First-principles data

cubic RuAl (ruthenium monoaluminide) (Pm-3m), step along [011] on the Al-ended (100) surface, unreconstructed, one layer high, from the vicinal (6 -1 1) surface with terraces 12.6 Å wide, second lowest-energy edge termination in PBEsol at midway chemical potentials, whose least coordinated atom is Al with 4 neighbours, with 1 more Al atom per period than the crystal and its terraces would have
functional: PBEsol
lowering of the step energy by relaxation (per period): -57 meV
number of missing neighbours per period (within 3.09 Å, beyond the terraces'): 12
step period: 4.21 Å
step height: 2.98 Å

amorphous InGaZnO4 (a-InGaZnO4), Ga atom (bonded to 4 O; 2.51 Å from the defect) at interstitial H (charge +1; as a hydroxyl; nearest metals Zn at 2.4 Å, Ga at 2.5 Å, In at 2.8 Å, In at 2.9 Å and Zn at 2.9 Å)
functional: LAK on r2SCAN geometries
remark: such values missed their lab check; a learned potential made the glass; includes a lasting rearrangement of the glass; the sign means little, as η is near 1
quadrupole coupling C_Q of ⁷¹Ga: -5.8 MHz

gaseous InF2
functional: ωB97X-D3(BJ)
dipole moment: 3.34 D

polar o-ZrO2 with 6.25% of the cations replaced by Y and 1.56% of the O sites left vacant as compensation, (001) film at -1% biaxial strain, one quasi-random Zr30Y2O63 cell, uniform polarization reversal with the polar and spacer layers swapping roles
functional: LDA
remark: the same calculation in r2SCAN+rVV10 missed its lab check; real films switch at far lower fields
intrinsic coercive field from the path's steepest slope (forward): 8.4 MV/cm
intrinsic coercive field from the path's steepest slope (backward): 6.8 MV/cm

amorphous SiO2 surface bearing 4.1 OH groups per nm², reaction [C2H5O]* + MoO2Cl2 → Cl* + [C2H5O]MoO2Cl at a full inhibitor layer of ethanol (bound by EtOH + OH* → C2H5O* + H2O; 3.4 per nm²), less one molecule per cell,, 1.45 nm² cell, gas at 10 Pa
functional: transition-state theory on rev-vdW-DF2//r2SCAN+rVV10
remark: not checked against measurements; one patch of a glass that a learned potential made; the slab has a lower form; with estimated vibrations
log10 of the net rate per site in s⁻¹, ignoring competing reactions (250 °C): -6.9
log10 of the net rate per site in s⁻¹, ignoring competing reactions (400 °C): -5.5
log10 of the net rate per site in s⁻¹, ignoring competing reactions (550 °C): -4.5

3C-carborundum, Be substituting for C, neutral, 2 unpaired electrons, 1e20 defects/cm³
functional: r2SCAN + T-matrix and Boltzmann transport
remark: this method missed its lab check; leaves out scattering by the defect's spin or reorientation
mean phonon-defect scattering rate from the mass change alone (2 THz): 0.00073 ns⁻¹
mean phonon-defect scattering rate from the mass change alone (3 THz): 0.0038 ns⁻¹
mean phonon-defect scattering rate from the mass change alone (4 THz): 0.012 ns⁻¹
mean phonon-defect scattering rate from the mass change alone (6 THz): 0.069 ns⁻¹
mean phonon-defect scattering rate from the mass change alone (8 THz): 0.28 ns⁻¹
mean phonon-defect scattering rate from the mass change alone (12 THz): 0.49 ns⁻¹

a-In–Ga–Zn–O with cation ratio In:Ga:Zn = 3:1:2, O atom (bonded to 1 In, 1 Ga and 2 Zn; 3.06 Å from the defect) at interstitial H (charge +1; as a hydroxyl; nearest metals Zn at 2.2 Å, Ga at 2.5 Å, Ga at 2.8 Å, Zn at 2.8 Å and In at 3.0 Å)
functional: HSE06 on r2SCAN geometries
remark: such values missed their lab check; a learned potential made the glass
quadrupole coupling C_Q of ¹⁷O: 2.60 MHz

the reaction Co(PF3)* → Co* + PF3* on Co(0001)
functional: r2SCAN+rVV10//rev-vdW-DF2
remark: the same calculation in rev-vdW-DF2 missed its lab check; a bond is so stretched that an adsorbate may be little more than its pieces; a ligand is bound by another atom than usual; no saddle, as the path falls straight to the products; the top lies below the separated reactants or products
energy of the proposed path's top above the adsorbed reactant: -0.02 eV

amorphous WO3 surface bearing 4.1 OH groups per square nanometer, a model of the native oxide on W metal, reaction C2H3O2* + H2O → AcOH + OH* at a full inhibitor layer of acetic acid (bound by AcOH + OH* → C2H3O2* + H2O; 3.4 per nm²), 1.46 nm² cell, gas at 10 Pa
functional: transition-state theory on optB88-vdW//r2SCAN+rVV10
remark: r2SCAN+rVV10 missed its lab check on layers' densities and losses; a higher saddle may lie on the way; one patch of a glass that a learned potential made
log10 of the reaction probability per collision (250 °C): -13.4

hydroxylated hexagonal La2O3(0001) surface with 10.0 OH/nm², reaction O-Hf(C5H5)(NMe2)2* + H2O → O-Hf(C5H5)(NMe2)(OH)* + HNMe2 (co-reactant's ligand exchange; following O-H* + HfCp(NMe2)3 → O-Hf(C5H5)(NMe2)2* + HNMe2; the grafted Hf is bonded to one O and one OH of the surface), 1.20 nm² cell
functional: r2SCAN+rVV10
remark: not checked against measurements; other bonds change too
reaction energy (from the separated reactants to the separated products): -1.34 eV

aqueous-phase reaction between H2O and Si(GeH3)2(OSiH3)2 forming Si(OH)(GeH3)(OSiH3)2 and GeH4, undissociated molecules at 1 mol/L in pure water, no explicit solvent
functional: ωB97M-V/C-PCM//B3LYP-D4
remark: checked against only a few measurements
Gibbs energy of reaction at 25 °C: -114.7 kJ/mol

Zr2Si (I4/mcm)
functional: PBEsol + Boltzmann transport
remark: the same calculation in r2SCAN missed its lab check
phonon-limited resistivity at 673 K (along a): 73.4 μΩ cm
phonon-limited resistivity at 673 K (along c): 28.6 μΩ cm
phonon-limited resistivity at 673 K (averaged over directions): 48.2 μΩ cm